DFT results

According to HSE06, the (11-20) surface of In5N2PAs2 (R3m) (5.9 Å film) (remark: doubtful: it includes the strain energy of another functional's geometry) has a surface formation energy of 0.5 J/m^2.

According to HSE06, MoCo2Al (110) (#123) (9.5 Å film) (remark: doubtful: it includes the strain energy of another functional's geometry) has a surface formation energy of 3.1 J/m^2.